Calculations on the neutral aluminum vacancy (VAl) in NiCu2Al intermetallic (Cm) (36-atom cell) with GGA-PBEsol yield a density of electronic states g(E) within roughly 0.4 eV on either side of the Fermi level of 0.553 states/eV per atom. Calculations on the (10-10) face of rubidium iron molybdate (P-3) (4.9 Å film) with HSE (remark: not the ground state) yield an EA of 5.4 eV. Calculations on Ru2CoCuAl2 intermetallic (P4/mmm) with SevenNet-0 (machine-learned potential) yield a softest optical mode frequency at q = 0 (negative if unstable) of 104.8 cm^-1. With r²SCAN, we obtain for a neutral palladium-on-platinum antisite (PdPt) in PtPd3Ga4 intermetallic (R3) (32-atom cell) a mean outward relaxation of the nearest neighbours around the defect of -0.006 Å and a displacement d_max of the most displaced host atom of 0.019 Å. Calculations on the (110) surface of Y5Ir4Ni (P4/mmm) (4.7 Å film) with r²SCAN (remark: doubtful) yield a density of electronic states g(E) within roughly 0.2 eV on either side of the Fermi level of 0.534 states/eV per atom. Calculations on a neutral antimony interstitial (Sb_i) in Sn4Sb3Te (Cmmm) (32-atom cell) with r²SCAN yield a displacement d_max of the most displaced host atom of 1.315 Å. Calculations on a neutral tin interstitial (Sn_i) in Mg9InSn2 intermetallic (P4/mmm) (24-atom cell, from the pure elements) with r²SCAN (remark: doubtful) yield an E_f of 2.3 eV. With BEEF-vdW, we obtain for the (100) surface of Ti5Si (Cmmm) (7.8 Å film) a density of electronic states g(E) within roughly 0.2 eV on either side of the Fermi level of 1.345 states/eV per atom. Calculations on aluminum on the silicon site (Al_Si) in LaV2Si2C (P4/mmm) (1 in 8) with GGA-PBEsol yield an energy of substitution of 0.9 eV. Calculations on the (11-20) surface of Sr2AuAl (R3m) (6.7 Å film) with r2SCAN+SOC yield a density of electronic states g(E) within roughly 0.2 eV on either side of the Fermi level of 0.862 states/eV per atom. With r2SCAN+D3(BJ), we obtain for the (10-11) face of α-quartz germania (3.4 Å film) a specific surface energy of 1.3 J/m². With OFR2, we obtain for a neutral silicon-on-cobalt antisite (SiCo) in hafnium cobalt nickel silicide Hf3Co2Ni4Si6 (C2/m) (45-atom cell) a density of electronic states g(E) within roughly 0.4 eV on either side of the Fermi level of 0.492 states/eV per atom, a spin polarization near EF of -11.82 %, a total magnetization of the cell of 5.269 μB and a maximum site-projected spin moment of 0.711 μB. With GGA-PBEsol, we obtain for a neutral aluminum-on-arsenic antisite (AlAs) (site 1 of 4) in Ga7AlP4As4 (R3m) (48-atom cell) a calculated HOMO-LUMO gap of 0.000 eV. Calculations on GdTe2 (P4/nmm) with PBEsol+SOC (remark: doubtful) yield a density of electronic states g(E) within roughly 0.2 eV on either side of the Fermi level of 0.740 states/eV per atom. With HSE, we obtain for a neutral Ni vacancy in CaPdNiAl5 (Imm2) (32-atom cell, from the pure elements) (remark: doubtful: it includes the strain energy of another functional's geometry) an E_f of 2.0 eV. Calculations on cobalt on the mercury site (CoHg) in stannite Cu2HgSnTe4 (1 in 4) with LDA (remark: doubtful: the run may have ended in a false, metastable or unconverged electronic or spin state) yield a total magnetization of the cell of 0.000 μB and a maximum site-projected spin moment of 0.000 μB. Calculations on the (11-20) face of cobalt rhodium fluoride CoRhF6 (R-3) (5.0 Å film) with HISS (remark: doubtful: this k-mesh is coarse for a metal) yield a valence band maximum below the vacuum level of 10.2 eV. Calculations on the (101) face of TaNb4Mn5 intermetallic (P4/mmm) (5.9 Å film) with N12 (remark: doubtful: it includes the strain energy of another functional's geometry) yield a specific surface energy of 3.4 J/m². Calculations on the (110) surface of Rb2KOCl (Cmcm) (15.8 Å film) with HSE yield a specific surface energy of 0.2 J/m². With PET-OMat-S (machine-learned potential), we obtain for Mn2CoAl2B2 (Cmmm) a formation enthalpy of -0.5 eV atom⁻¹. Calculations on the (110) surface of MoCoGa (I4mm) (13.7 Å film) with GGA-PBEsol yield a specific surface energy of 2.3 J/m². Calculations on the (100) surface of SrAg2SbAs (P4/nmm) (11.5 Å film) with PET-MAD-S 1.6 (machine-learned potential) yield a specific surface energy of 0.6 J/m². With mBEEF, we obtain for a 2D form of manganese aluminum telluride MnAlTe4 (P2/m) (2 layers) (remark: doubtful) a density of electronic states g(E) within roughly 0.2 eV on either side of the Fermi level of 0.412 states/eV per atom. Calculations on the copper indium antimonide Cu2In2Sb (C2/m) with LDA yield a density of electronic states g(E) within roughly 0.2 eV on either side of the Fermi level of 0.347 states/eV per atom.